First-principles data

According to LAK with a full core hole on r2SCAN geometries, an O atom (neighbours Ga at 1.93 Å (which has 4 O), In at 2.16 Å (5 O), In at 2.17 Å (6 O), In at 2.34 Å (6 O); 2.5 Å from the defect) at an O vacancy (charge 0; the missing O was bonded to 3 In and 1 Ga; nearest metals In at 1.8 Å, In at 2.0 Å, In at 2.2 Å, Ga at 2.4 Å and Ga at 3.3 Å) in a-InGaZnO4 (1 eV broadening, energies calibrated against the measured ZnO peak) (remark: not checked against measurements; a learned potential made the glass) has an O K-edge σ_abs at peak 1 of 3 of 1.06 Mb, an O K-edge absorption cross section at the 2nd of 3 peaks of 0.71 Mb and an O K-edge absorption cross section at the 3rd of 3 peaks of 0.67 Mb.